Computed values

- Al3PdIr2Zr2Hf in Amm2: r2SCAN meta-GGA (remark: metallic, and in good metals electrons carry most of the heat) K/G 2.73, longitudinal speed of sound 5.03 km/s, transverse sound velocity 2.49 km/s, average speed of sound 2.80 km/s, Debye temperature T_D 322 K, amorphous limit of the lattice thermal conductivity 0.83 W/mK
- Yb2MnS4 in Fd-3m: r2SCAN meta-GGA reflectance dip wavelength 580 nm, reflectivity at the dip 10 %
- Mg2SBr2 in R-3m: r2SCAN+rVV10 avg. Bader vol. (Mg) 5.7 Å3, avg. Bader vol. (S) 30.4 Å3, avg. Bader vol. (Br) 35.6 Å3
- CsAmMo2O8 in Pccm: r2SCAN meta-GGA CBM effective mass 8.70 m_e
- Sn3InBa2 in Cm: r2SCAN meta-GGA stiffness matrix element C44 15.7 GPa, stiffness matrix element C55 17.5 GPa, stiffness matrix element C66 39.7 GPa, stiffness matrix element C15 -2.2 GPa, stiffness matrix element C25 -2.8 GPa, stiffness matrix element C35 -10.1 GPa
- Rh3Hf2Mg2 in R-3m: r2SCAN meta-GGA interband part of Im ε(ω) at a photon energy of 3 eV 8.5, interband part of Im ε(ω) at a photon energy of 5 eV 11
- CoScSb in P63mc: r2SCAN meta-GGA total magnetic moment per atom 0.00 Bohr magnetons per atom
- AlCu3La3 in Cmcm: r2SCAN meta-GGA width of the energy range where the principal components of Re ε differ in sign 0.00 eV, interband ε_2 averaged over 800–2500 nm 55